Simulation summary

- Mn2Ni5Ge [Pbam], neutral Ni vacancy (site 2 of 3), 32-atom cell, from the pure elements: DFT-r2SCAN energy of formation 1.4 eV
- La8SiGe5 [I-4], neutral interstitial nitrogen (N_i), 28-atom simulation cell, with respect to the elemental phases: DFT-HSE06 (remark: doubtful: it includes the strain energy of another functional's geometry) energy of formation -0.8 eV
- In6AsSb5 [P4mm], neutral In vacancy (next to 2 In and 4 Sb), 24-atom cell, from the pure elements: DFT-PBEsol (remark: doubtful) energy of formation 0.3 eV
- HfCoFeSi2 [I-4m2], neutral silicon antisite on the cobalt site (Si_Co), 25-atom simulation cell, with respect to the elemental phases: MACE-MPA-0 (machine-learned potential) energy of formation 1.6 eV
- Sc3FeC3 [Cmcm], neutral Sc vacancy (site 2 of 2), 28-atom cell, from the pure elements: DFT-HSE06 (remark: doubtful: it includes the strain energy of another functional's geometry) energy of formation 5.5 eV
- AlGa3N4 [I-42m], neutral gallium vacancy (V_Ga) (site 2 of 2), 32-atom simulation cell, with respect to the elemental phases: PBEsol+D3(BJ) (remark: doubtful: it includes the strain energy of another functional's geometry) energy of formation 7.8 eV
- Sn2CuAu8 [Immm], neutral copper antisite on the gold site (Cu_Au) (12-fold site), 33-atom simulation cell, with respect to the elemental phases: DFT-HSE06 (remark: doubtful: it includes the strain energy of another functional's geometry) energy of formation -0.3 eV
- Pt6ScY5 [C2/m], neutral platinum vacancy (V_Pt) (next to 6 Pt, 1 Sc and 7 Y), 24-atom simulation cell, with respect to the elemental phases: DFT-PBEsol energy of formation 2.0 eV
- NiPtCa2N [P4/mmm], neutral nickel vacancy (V_Ni), 30-atom simulation cell, with respect to the elemental phases: r2SCAN+rVV10 (remark: doubtful) energy of formation 1.6 eV
- InPd [C2/m], neutral indium vacancy (V_In) (next to 6 Pd), supercell size: 30 atoms, chemical potential limit: In-rich: MACE-MPA-0 (machine-learned potential) energy of formation 1.3 eV
- GeSi2 [P2/m], neutral germanium vacancy (V_Ge) (site 1 of 2), supercell size: 48 atoms, chemical potential limit: Ge-rich: SevenNet-0 (machine-learned potential) energy of formation 2.2 eV
- GaRh2V [I4/mmm], neutral vanadium vacancy (Vac_V), 32-atom simulation cell, with respect to the elemental phases: SevenNet-0 (machine-learned potential) energy of formation 0.9 eV